DFT results

Compound	Symmetry	Theory	States at the Fermi level per eV per atom of its element (Am 6d)	States at the Fermi level per eV per atom of its element (Am 5f)	States at the Fermi level per eV per atom of its element (Ta 5d)	States at the Fermi level per eV per atom of its element (O 2p)
monoclinic Am<sub>5</sub>Ta<sub>2</sub>O<sub>12</sub>	C2/m	r2SCAN	0.043	1.26	0.13	0.038